Simulation summary

## Cu17 Ge2 Ni1 (#25)
r2SCAN meta-GGA results
bulk modulus: 159 GPa

## YInTe2 (R-3m)
r2SCAN+rVV10 results
bulk modulus: 34 GPa

## RbGaTe2 (I4/mcm)
r2SCAN+rVV10 results
bulk modulus: 22 GPa

## Ga1 In1 Mn2 Ni4 (#123)
r2SCAN meta-GGA results
bulk modulus: 152 GPa

## C6 Ge1 Si5 (#156)
r2SCAN+rVV10 results
bulk modulus: 223 GPa

## CeTh3O8 (Pm-3m)
r2SCAN meta-GGA results
bulk modulus: 197 GPa

## Mg2 Ni2 Zn1 (#139)
r2SCAN meta-GGA results
bulk modulus: 82 GPa

## Ni6 Ta1 Te2 (#107)
r2SCAN meta-GGA results
bulk modulus: 134 GPa